| Compound | Space group | Method | Remark | Computed energy gap [eV] |
|---|---|---|---|---|
| antiperovskite Nd3PbN | Pm-3m | r²SCAN+rVV10 | 4f levels left out | 0.00 |